Simulation summary

* amorphous In-Ga oxide (In:Ga = 1:5), O atom (bonded to 1 In and 2 Ga; 2.76 Å from the defect) at an O vacancy (charge 0; the missing O was bonded to 3 Ga; nearest metals Ga at 1.5 Å, Ga at 1.6 Å, Ga at 2.3 Å, In at 3.5 Å and Ga at 3.7 Å): LAK on r2SCAN geometries (remark: such values missed their lab check; a learned potential made the glass) quadrupole coupling C_Q of ¹⁷O 4.91 MHz
* non-crystalline In-Ga oxide of metal composition In:Ga = 3:1, O atom (bonded to 3 In and 1 Ga; 3.28 Å from the defect) at an O vacancy (charge 0; the missing O was bonded to 2 In and 1 Ga; nearest metals In at 1.9 Å, In at 2.1 Å, Ga at 2.1 Å, In at 3.4 Å and In at 3.5 Å): LAK on r2SCAN geometries (remark: such values missed their lab check; a learned potential made the glass; it may ionize in a larger cell) quadrupole coupling C_Q of ¹⁷O -2.81 MHz
* reaction Ru(Me-amd)2(CO)2* → Ru(Me-amd)2(CO)* + CO* on Ru(0001) precovered with 5.0 CH3 per nm², 1.59 nm² cell, Me-amd: N,N'-dimethylacetamidinate: harmonic transition-state theory on r2SCAN+rVV10//rev-vdW-DF2 (remark: the same calculation in rev-vdW-DF2 missed its lab check on clean surfaces' barriers; any barrier to entering the layer is left out; may be too fast, as any rise to the separated fragments isn't counted) log10 of the reaction probability per collision from the gas (300 °C, if the layer doesn't block it) 0.0
* aqueous Ga-N scission with the HF/H3O⁺ pair as the etchant (GaCl2(H2O)-NHGa(OH)2(H2O) cluster for GaN), 3 further explicit waters, etchant at 1 mol/L, its parts already together, a path on which the metal first binds the new group: ωB97M-V/C-PCM//B3LYP-D4 (remark: this method missed its lab check; the change with temperature is unreliable; the metal has fewer neighbors than in many solids, so may react far more easily than its film; the metal may hold too few waters; ωB97M-V's barriers on metals are below measured ones; forms with a further bridge, which can be much lower, were left out) log10 of the Eyring rate per bond in s⁻¹ (80 °C, 1 mol/L of preassociated etchant) 5.1